First-principles data

Task: estimate the GGA-PBEsol result for an Al monomer at a close-packed step on Cu(100) (remark: the same calculation in r2SCAN+rVV10 missed its lab check on barriers).
Answer: hopping barrier on the upper terrace 0.549 eV, hopping barrier along the step's foot 0.345 eV, barrier for descending the step by a hop, from its upper edge 0.768 eV, Ehrlich-Schwoebel barrier by a hop (descent saddle less terrace saddle) 0.297 eV, barrier for descending the step by exchange, from its upper edge 0.408 eV and Ehrlich-Schwoebel barrier by exchange (descent saddle less terrace saddle) -0.063 eV